Calculated properties

We ran r²SCAN on CaZn2CoTe4 (P3m1) (remark: the magnetic order is undecided) and found that its maximum magnetic moment on an individual atom is 2.06 μB, its net magnetization is 0.10 T, its magnitude of the spin polarisation P at the Fermi energy is 38 % and its min(E_non-FM) − EFM is 0.0 meV per magnetic atom.
We ran r²SCAN on NdCr2Fe2Al8 (Fmmm) (remark: 4f moments left out) and found that its maximum magnetic moment on an individual atom is 2.93 μB, its net magnetization is 0.23 T, its magnitude of the spin polarisation P at the Fermi energy is 20 % and its min(E_non-FM) − EFM is -159 meV per magnetic atom.
When Mg2VO4 (Imma) is calculated with r²SCAN, the maximum magnetic moment on an individual atom is 0.76 μB, the net magnetization is 0.00 T and the min(E_non-FM) − EFM is -15 meV per magnetic atom.
When MnCo2Ir (P4/mmm) is calculated with r²SCAN, the maximum magnetic moment on an individual atom is 3.67 μB, the magnitude of the spin polarisation P at the Fermi energy is 52 % and the min(E_non-FM) − EFM is 138 meV per magnetic atom.
We ran r2SCAN+U on ZnCo3MnFe6GeO16 (Cm) and found that its maximum magnetic moment on an individual atom is 4.13 μB, its net magnetization is 0.85 T and its min(E_non-FM) − EFM is -68 meV per magnetic atom.
We ran r2SCAN+U+rVV10 on PbMnZrO5 (R3) (remark: the magnetic order is undecided) and found that its maximum magnetic moment on an individual atom is 2.64 μB, its net magnetization is 0.36 T and its min(E_non-FM) − EFM is 0.0 meV per magnetic atom.
When Ti4Te5 (P21/m) is calculated with r2SCAN+rVV10 (remark: the magnetic order is undecided), the maximum magnetic moment on an individual atom is 1.17 μB, the net magnetization is 0.11 T, the magnitude of the spin polarisation P at the Fermi energy is 49 % and the min(E_non-FM) − EFM is -3 meV per magnetic atom.
We ran r²SCAN on FePdP (Pnma) and found that its maximum magnetic moment on an individual atom is 1.52 μB, its net magnetization is 0.00 T, its magnitude of the spin polarisation P at the Fermi energy is 0.00 % and its min(E_non-FM) − EFM is -19 meV per magnetic atom.